Calculated properties

HISS gives a single Cl-for-O substitution in amorphous-phase Ga2O3 (at an O site originally bonded to Ga at 1.90 Å, Ga at 1.90 Å, Ga at 1.98 Å) (remark: a learned potential made the glass; not checked against measurements; one site in one model; one of its charges may have a lower form) a (+1/−1) defect level below the bottom of the conduction band of 0.05 eV.

r²SCAN predicts that an O atom (bonded to 1 Ga and 2 Zn; to 2 Ga and 2 Zn without the defect; 2.35 Å from the defect) at an O vacancy (charge +2; the missing O was bonded to 2 Ga and 2 Zn; nearest metals Ga at 2.1 Å, Zn at 2.2 Å, Ga at 2.4 Å, Ga at 3.5 Å and Zn at 3.5 Å) in amorphous gallium-zinc oxide (2:1 Ga:Zn) (remark: not checked against measurements; a learned potential made the glass; includes a lasting rearrangement of the glass; without the cell's charged background, about 0.2 eV higher per unit of positive charge; with the core hole its sign may differ) has an initial-state oxygen 1s core-electron binding energy minus its mean value in the film without defects of -0.10 eV and an initial-state oxygen 1s core-electron binding energy minus that of the same atom without the defect of -0.16 eV.

RPBE//rev-vdW-DF2 gives surface decomposition of CH2CHNCH2* to CH2NCHCH* + H* on the Al termination of Ni2Al3(10-11) (remark: not checked against measurements) an energy of reaction with all species adsorbed separately of 0.29 eV.

r2SCAN on HSE06 geometries predicts that Al on Hf's site next to Ta on Hf's site in HfO2 [Pca21] (charge +1, spin 1/2, about C1 symmetry, nucleus: Hf with 7 O at 2.02 to 2.46 Å, 2.46 Å from the atom with the most spin) (remark: the electron may be partly the host's own) has a spin-up minus spin-down electron count in the atom's Voronoi cell of -0.006 electrons.

BEEF-vdW on rev-vdW-DF2 geometries gives an ordered monolayer of the thiol C11H25NS (R-SH → RS* + H*, R = 11-aminoundecyl, H* on a surface anion) on bare (10-10)-oriented GaN surface (2.43 molecules per nm², 2 per cell) (remark: this kind of calculation missed its lab check; such changes were mostly too negative) a work function change upon coating (vacuum level shift, no band bending) of -0.58 eV.

r²SCAN gives defect complex of an oxygen vacancy and an added nitrogen atom near the a-SiO2/a-InGaZnO4 heterointerface (0.8 Å into the amorphous InGaZnO4 from interface 1) (remark: one site in one model; a lower structure may be missing; includes a wider rearrangement of the stack; an unsure charge correction; not checked against measurements) a reaction energy of passivation with N2 as the atomic reservoir, E_F at midgap of amorphous InGaZnO4 (negative if exothermic) of -0.40 eV and an energy change on passivation from NH3, evolving 3/2 H2, with the Fermi level at midgap of amorphous InGaZnO4 (exothermic < 0) of 0.59 eV.

HSE06 gives F_O in amorphous Ga-Zn oxide (Ga:Zn = 1:5) (mean over 3 sites with 1 Ga + 2 Zn around the replaced O) (remark: a learned potential made the glass; not checked against measurements) a Fermi level, counted upwards from the conduction band minimum, at which the ion takes two electrons and parts into a neutral O vacancy and a distant ion (charge +1) of 0.29 eV.

RPBE//rev-vdW-DF2 predicts that the decomposition of surface-bound MoCl4 to surface-bound MoCl3 and Cl on Mo(321) with 7.2 coadsorbed CH3 per nm² (1.11 nm² cell) (remark: the saddle has no imaginary mode on a rigid slab; the layer rearranges into a higher form than its reference, and a lower one may exist; the search may have missed a lower arrangement of the layer) has a TS energy vs. gas-phase reactant of 0.21 eV and a change in transition-state energy from the clean surface, with both energies relative to the gas of 3.94 eV.